Simulation summary

Compound, Symmetry, System, Theory, Remark, "Seebeck coefficient (1e+18 cm⁻³ doping, 900 K) [uV/K]", "Seebeck coefficient (1e+19 cm⁻³ doping, 900 K) [uV/K]", "Seebeck coefficient (1e+20 cm⁻³ doping, 900 K) [uV/K]", "Seebeck coefficient (1e+21 cm⁻³ doping, 900 K) [uV/K]"
As2Cs2Si, Ibam, hole transport, r²SCAN + spin-orbit coupling, -, 644, 449, 257, 88
C16H14K2N6O5, C2, hole transport, HSE06 + spin-orbit coupling, "The holes are so heavy that they may hop rather than move in bands, which the calculation assumes", 788, 589, 391, 189